Crystal	Space group	System	Functional	Remark	b(¹⁸⁹Os) (with A∥ = a + 2b) [MHz]
tetragonal SrTiO3	I4/mcm	osmium atom occupying a titanium lattice site, charge +2, spin 1, about C1 symmetry, nucleus: Os with 6 O at 1.87 to 1.96 Å, part of the defect and with the most spin	DD-PBE0 on HSE06 geometries	transition-metal guests' couplings missed their lab check; some of the distortion may be the host's own; the orbital term is left out, and may be large; the isotropic part lacks core polarization	37.3
α-quartz SiO2	-	osmium atom occupying a silicon lattice site, charge -1, spin 3/2, about C2 symmetry, nucleus: Os with 4 O at 1.93 to 1.94 Å, part of the defect and with the most spin	PBEsol on HSE06 geometries	transition-metal guests' couplings missed their lab check; the orbital term is left out, and may be large; the isotropic part lacks core polarization	-11.1
aluminum nitride AlN	-	osmium atom occupying an aluminum lattice site, charge -2, spin 3/2, about C3v symmetry, nucleus: Os with 4 N at 2.10 to 2.21 Å, part of the defect and with the most spin	PBEsol on HSE06 geometries	transition-metal guests' couplings missed their lab check; the orbital term is left out, and may be large; the isotropic part lacks core polarization	9.46
monoclinic ZrO2	P2_1/c	osmium atom occupying a zirconium lattice site, charge -1, spin 1/2, about C1 symmetry, nucleus: Os with 6 O at 2.01 to 2.21 Å, part of the defect and with the most spin	DD-PBE0 on HSE06 geometries	transition-metal guests' couplings missed their lab check; the orbital term is left out, and may be large; the isotropic part lacks core polarization	-70.4
zinc oxide ZnO	-	osmium atom occupying a zinc lattice site, charge +3, spin 1/2, about Cs symmetry, nucleus: Os with 5 O at 1.79 to 2.07 Å, part of the defect and with the most spin	HSE06	transition-metal guests' couplings missed their lab check; the orbital term is left out, and may be large; the isotropic part lacks core polarization; in a test radical the isotropic part was over 25% off the all-electron value	-79.7